Calculations on yttrium hexaboride (YB₆) in Pm-3m with PBE0 yield a c33 of 485 GPa, a c44 of 28.9 GPa and a c66 of 28.9 GPa.